First-principles data

Compound  Space group  System  Functional  Remark  Result
ordered GaAs0.5Sb0.5  Pmn2_1  Si-on-Ga substitution (next to 1 As and 3 Sb), 1 in 16  r2SCAN  doubtful  energy of substitution 1.5 eV
ordered SrZr0.5Ti0.5O3  I4/m  neutral missing Sr atom, 30-atom cell, from the pure elements  SevenNet-l3i5 (machine-learned potential)  -  energy of formation 8.2 eV